Computed values

β-Ga2O3, aluminum on the gallium site complexed with indium on the gallium site, charge 0, on the Ga site with 6 O at 1.94 to 2.07 Å / r²SCAN (remark: such values missed their lab check) / initial-state O 1s BE shift vs. pristine bulk (one atom, 1.3 Å from defect center) -0.27 eV / initial-state O 1s BE shift vs. pristine bulk (one atom, 1.4 Å from defect center) -0.12 eV / initial-state O 1s BE shift vs. pristine bulk (one atom, 2.4 Å from defect center) -0.11 eV / initial-state O 1s BE shift vs. pristine bulk (one atom, 2.5 Å from defect center) -0.14 eV / O 1s binding energy shift from the defect-free crystal in the initial-state approximation, for one atom 2.6 Å from the defect centre (lower value of 2 site types at this distance) -0.14 eV / initial-state O 1s core-level binding energy shift relative to the pristine crystal for an atom 2.6 Å from the defect center (higher value of 2 inequivalent site types at that distance) -0.03 eV
monoclinic HfO2 (P21/c), S on O's site next to interstitial Cu, charge +1, on the O site with 3 Hf at 2.04 to 2.14 Å / r²SCAN (remark: such values missed their lab check) / initial-state O 1s BE shift vs. pristine bulk (one atom, 2.4 Å from defect center) 0.86 eV / initial-state O 1s BE shift vs. pristine bulk (one atom, 2.6 Å from defect center) 0.64 eV / O 1s binding energy shift from the defect-free crystal in the initial-state approximation, for one atom 2.7 Å from the defect centre (lower value of 2 site types at this distance) 0.25 eV / initial-state O 1s core-level binding energy shift relative to the pristine crystal for an atom 2.7 Å from the defect center (higher value of 2 inequivalent site types at that distance) 0.73 eV / O 1s binding energy shift from the defect-free crystal in the initial-state approximation, for one atom 2.8 Å from the defect centre (lower value of 2 site types at this distance) 0.19 eV / initial-state O 1s core-level binding energy shift relative to the pristine crystal for an atom 2.8 Å from the defect center (higher value of 2 inequivalent site types at that distance) 0.25 eV
monoclinic ZrO2, titanium on the zirconium site complexed with interstitial fluorine, charge -1 / r²SCAN (remark: such values missed their lab check) / initial-state O 1s BE shift vs. pristine bulk (one atom, 3.2 Å from defect center) -0.30 eV / initial-state O 1s BE shift vs. pristine bulk (one atom, 3.3 Å from defect center) -0.30 eV / initial-state O 1s BE shift vs. pristine bulk (one atom, 3.4 Å from defect center) -0.26 eV / O 1s binding energy shift from the defect-free crystal in the initial-state approximation, for one atom 3.6 Å from the defect centre (lower value of 2 site types at this distance) -0.36 eV / initial-state O 1s core-level binding energy shift relative to the pristine crystal for an atom 3.6 Å from the defect center (higher value of 2 inequivalent site types at that distance) -0.08 eV / initial-state O 1s BE shift vs. pristine bulk (one atom, 4.4 Å from defect center) -0.26 eV